DFT results

orthorhombic Ni2CoFe3Ge2 [#69]
functional: PBEsol
near-Fermi-level density of states (DOS, window half-width ≈ 0.2 eV): 0.885 states/eV per atom
near-E_F spin polarization: -62.64 %
VRH shear modulus G: 77.60 GPa
Young's modulus (Voigt–Reuss–Hill average): 207.1 GPa
highest spin magnetic moment among all atomic sites: 2.200 μ_B
Poisson's ratio from the Hill-averaged bulk and shear moduli: 0.334

trigonal Pb2AuNi [#164], biaxially strained by -2.4% in the (10-10) plane
functional: LDA
near-Fermi-level density of states (DOS, window half-width ≈ 0.2 eV): 0.527 states/eV per atom
⟨v_F⟩: 7.272 10⁵ m/s
average in-plane stress (σ_xx + σ_yy)/2 (tensile > 0): -3.224 GPa

hexagonal Ta2N [#194]
functional: HSEsol
near-Fermi-level density of states (DOS, window half-width ≈ 0.2 eV): 0.405 states/eV per atom

rhombohedral TiLuN2 [#166]
functional: r²SCAN-L
near-Fermi-level density of states (DOS, window half-width ≈ 0.2 eV): 0.361 states/eV per atom
⟨v_F⟩: 5.249 10⁵ m/s